| Compound | Symmetry | Theory | Result |
|---|---|---|---|
| C₈H₅KO₄ | #29 | r2SCAN + SOC | valence-band spin splitting Δ_v 0.00 meV; spin splitting of the conduction band 0.00 meV |
| HgGeS | P3m1 | r2SCAN + SOC | valence-band spin splitting Δ_v 9 meV; spin splitting of the conduction band 1 meV; k-linear conduction-band spin-splitting coefficient 0.28 eV Å |
| P₂O₃F₄ | #54 | r2SCAN + SOC | valence-band spin splitting Δ_v 0.00 meV; VB spin-splitting coefficient α 0.00 eV Å; spin splitting of the conduction band 0.00 meV; k-linear conduction-band spin-splitting coefficient 0.00 eV Å |
| SrBeTh₂N₄ | #63 | r2SCAN + SOC | valence-band spin splitting Δ_v 0.00 meV; VB spin-splitting coefficient α 0.00 eV Å; spin splitting of the conduction band 0.00 meV; k-linear conduction-band spin-splitting coefficient 0.00 eV Å |
| RaCdOTe | #186 | r2SCAN + SOC | valence-band spin splitting Δ_v 0.00 meV; spin splitting of the conduction band 8 meV; k-linear conduction-band spin-splitting coefficient 0.45 eV Å |
| Li₂InIO₆ | #146 | r2SCAN + SOC | valence-band spin splitting Δ_v 0.00 meV; spin splitting of the conduction band 0.00 meV |
| C11H11F3N2O4S | P-1 | r2SCAN + SOC | valence-band spin splitting Δ_v 0.00 meV; VB spin-splitting coefficient α 0.00 eV Å; spin splitting of the conduction band 0.00 meV; k-linear conduction-band spin-splitting coefficient 0.00 eV Å |
| NaBrO₂ | #14 | r2SCAN + SOC | valence-band spin splitting Δ_v 0.00 meV; VB spin-splitting coefficient α 0.00 eV Å; spin splitting of the conduction band 0.00 meV; k-linear conduction-band spin-splitting coefficient 0.00 eV Å |
| Ta₂O₅ | #10 | r2SCAN + SOC | valence-band spin splitting Δ_v 0.00 meV; VB spin-splitting coefficient α 0.00 eV Å; spin splitting of the conduction band 0.00 meV; k-linear conduction-band spin-splitting coefficient 0.00 eV Å |
| LaAl₃(BO₃)₄ | #155 | r2SCAN + SOC | valence-band spin splitting Δ_v 0.00 meV; spin splitting of the conduction band 43 meV |
| C₁₄H₁₄N₂S₃ | #2 | r2SCAN + SOC | valence-band spin splitting Δ_v 0.00 meV; VB spin-splitting coefficient α 0.00 eV Å; spin splitting of the conduction band 0.00 meV; k-linear conduction-band spin-splitting coefficient 0.00 eV Å |
| Cs₂Mo₇O₂₂ | #15 | r2SCAN + SOC | valence-band spin splitting Δ_v 0.00 meV; VB spin-splitting coefficient α 0.00 eV Å; spin splitting of the conduction band 0.00 meV; k-linear conduction-band spin-splitting coefficient 0.00 eV Å |